Calculated properties

Q: What does optB86b-vdW on r2SCAN geometries give for dissolved Cr in WC (P-6m2) (rich limits set by the pure elements or spontaneous vacancies, ignoring other compounds) (remark: the same calculation in r2SCAN missed its lab check)?
A: The equilibrium activation energy of diffusion by W vacancies, from its most stable site (W-rich) is 10.30 eV and the equilibrium activation energy of diffusion by W vacancies, from its most stable site (C-rich) is 9.81 eV.

Task: estimate the HSE06 result for an O vacancy near the interface of amorphous ZrO2 on amorphous SiO2 (4.1 Å into the amorphous SiO2 from interface 2, at a site bonded to 2 Si) (remark: one site in one model; shallow levels aren't counted).
Answer: stable charge with the Fermi level at the VBM of amorphous ZrO2 2 e and stable charge with the Fermi level at the CBM of amorphous ZrO2 0.00 e

Q: What does optB88-vdW//rev-vdW-DF2 give for Ru(C2H5)F4* dissociation into RuF4* and C2H5* on the Al/Ru-terminated RuAl(110) surface (remark: the same calculation in rev-vdW-DF2 missed its lab check; only an estimate, as no saddle converged)?
A: The activation barrier from the adsorbed reactant is 1.35 eV.

Q: What does rev-vdW-DF2 with HSE06 band edges give for an interstitial Al atom (Al_i) in ordered Mg0.5Zn0.5Se (P-4m2) (ordered alloy, chemical potentials referenced to the elemental phases) (remark: a lower state may be missing; an unsure finite-size correction; not checked against measurements)?
A: The formation energy with Fermi level in mid gap is 1.94 eV and the most stable charge with Fermi level in mid gap is 3 e.

Task: estimate the r2SCAN result for K on Ni's site in Ni2Al3 (P-3m1) (remark: not checked against measurements).
Answer: solution energy (against bulk K and bulk Ni) 6.70 eV

Task: estimate the RPBE//rev-vdW-DF2 result for CHCHCHCHCH/Ir(100) (remark: the same calculation in rev-vdW-DF2 missed its lab check; some starts fell apart, so it may be short-lived).
Answer: formation energy (against CH4(g) and H2(g)) 5.18 eV

Task: estimate the B2GP-PLYP-D3(BJ)//ωB97X-D3(BJ) result for the gas-phase dissociative ionization e⁻ + Hf(allyl)(NMe2)3 → Hf(allyl)(NMe2)2⁺ + NMe2 + 2 e⁻ (remark: not checked against measurements).
Answer: thermochemical threshold energy at 0 K 8.97 eV

Task: estimate the r2SCAN result for a Zn atom (bonded to 5 O; 3.44 Å from the defect) at interstitial H (charge +1; as a hydroxyl; nearest metals Zn at 2.5 Å, Zn at 2.6 Å, Zn at 2.6 Å, Zn at 2.7 Å and Zn at 2.9 Å) in amorphous In-Zn oxide (In:Zn = 1:2) (remark: such values missed their lab check; a learned potential made the glass).
Answer: quadrupole coupling C_Q of ⁶⁷Zn -11.7 MHz and field-gradient asymmetry η 0.60